Q: What does SevenNet-0+D3(BJ) (machine-learned potential) give for scandium vanadate (ScVO4) in Cmcm?
A: The frequency of the lowest Γ-point optical mode (negative values denote imaginary frequencies) is 131.6 1/cm.

Q: What does DFT-PBEsol give for AgAu2Al in P6_3/mmc?
A: The frequency of the lowest Γ-point optical mode (negative values denote imaginary frequencies) is 49.87 1/cm.

Q: What does DFT-PBEsol give for Ta2Ti3VC3 in P3m1?
A: The frequency of the lowest Γ-point optical mode (negative values denote imaginary frequencies) is -63.82 1/cm.

Q: What does Stillinger-Weber (force field) give for Hg6S2Te3Se in P1?
A: The frequency of the lowest Γ-point optical mode (negative values denote imaginary frequencies) is 41.99 1/cm.

Task: estimate the DFT-r2SCAN result for Na2In2TeSe3 in C2 (at the lattice parameters of Ag2In2TeSe3).
Answer: frequency of the lowest Γ-point optical mode (negative values denote imaginary frequencies) 22.01 1/cm

Q: What does rVV10 give for CFC-12 (CCl2F2) in Fdd2 (under 6 GPa)?
A: The frequency of the lowest Γ-point optical mode (negative values denote imaginary frequencies) is -37.10 1/cm.

Task: estimate the SevenNet-0 (machine-learned potential) result for MnP-type PtGe in Pnma (-0.75% biaxial strain in the (100) plane).
Answer: frequency of the lowest Γ-point optical mode (negative values denote imaginary frequencies) 18.46 1/cm

Task: estimate the PET-OMat-S (machine-learned potential) result for Ga3AlN3As in P3m1.
Answer: frequency of the lowest Γ-point optical mode (negative values denote imaginary frequencies) 76.92 1/cm

Task: estimate the HSEsol result for CaIr3B in Pm-3m.
Answer: frequency of the lowest Γ-point optical mode (negative values denote imaginary frequencies) 83.23 1/cm

Q: What does DFT-PBEsol give for V2NbFe in P4/mmm?
A: The frequency of the lowest Γ-point optical mode (negative values denote imaginary frequencies) is 146.7 1/cm.

Q: What does PET-OMat-S (machine-learned potential) give for Co3PdGeSi3 in R3?
A: The frequency of the lowest Γ-point optical mode (negative values denote imaginary frequencies) is 117.4 1/cm.

Task: estimate the r2SCAN+D3(BJ) result for RhScBr6 in C2.
Answer: frequency of the lowest Γ-point optical mode (negative values denote imaginary frequencies) 63.66 1/cm

Q: What does optB88-vdW give for ordered HgS0.75Se0.25 in I4/mmm?
A: The frequency of the lowest Γ-point optical mode (negative values denote imaginary frequencies) is 36.19 1/cm.

Task: estimate the DFT-PBEsol result for EuAgSn3 in I4mm.
Answer: frequency of the lowest Γ-point optical mode (negative values denote imaginary frequencies) 34.26 1/cm

Q: What does HSEsol+SOC give for zinc diphosphide (ZnP2) in Pna2_1?
A: The frequency of the lowest Γ-point optical mode (negative values denote imaginary frequencies) is 87.69 1/cm.

Q: What does SevenNet-0 (machine-learned potential) give for ordered Mg0.2Cd0.8O in I4/m ((100) in-plane biaxial strain of +2%)?
A: The frequency of the lowest Γ-point optical mode (negative values denote imaginary frequencies) is -95.03 1/cm.